| Crystal | System | Functional | Remark | log10 of the reactive uptake coefficient at 300 °C, excluding site blocking by the layer |
|---|---|---|---|---|
| HCHO(ads) → CH2(ads) + O(ads) on Ru(0001) with 1.3 nm⁻² of preadsorbed hexafluoroacetylacetonate | 1.59 nm² cell, hfac: hexafluoroacetylacetonate | harmonic transition-state theory on optB88-vdW//rev-vdW-DF2 | the same calculation in rev-vdW-DF2 missed its lab check on clean surfaces' barriers; any barrier to entering the layer is left out | -0.2 |
| the reaction Rh(acac)(cod)* → Rh(CH3C(O)CHC(CH2)O)(cod)* + H* on Rh(111) precovered with 5.1 O per nm² | 1.57 nm² cell, acac: acetylacetonate, cod: 1,5-cyclooctadiene | harmonic transition-state theory on r2SCAN+rVV10//rev-vdW-DF2 | the same calculation in rev-vdW-DF2 missed its lab check on clean surfaces' barriers; any barrier to entering the layer is left out; the slab's lower magnetic state isn't used; may be too fast, as any rise to the separated fragments isn't counted | 0.0 |
| reaction Ni(CH2CHCH2)(Cp)* → Ni(CH2CHCH2)* + (Cp)* on Si-terminated NiSi2(111) precovered with 5.2 I per nm² | lateral cell area: 1.15 nm² | harmonic transition-state theory on optB88-vdW//rev-vdW-DF2 | the same calculation in rev-vdW-DF2 missed its lab check on clean surfaces' barriers; any barrier to entering the layer is left out; DFT didn't follow the whole path; may be too fast, as any rise to the separated fragments isn't counted | -3.9 |
| reaction Si2H6* → 2 SiH3* on Si-terminated CoSi2(111) precovered with 3.4 (EtCp) per nm² | lateral cell area: 1.49 nm² | harmonic transition-state theory on RPBE//rev-vdW-DF2 | the layer has a lower arrangement that the search missed; DFT didn't follow the whole path | -35.3 |